DFT results

compound, method, average hole effective mass [m_e]
orthorhombic magnesium germanium nitride, "r2SCAN, averaged at 300 K, over all directions", 1.09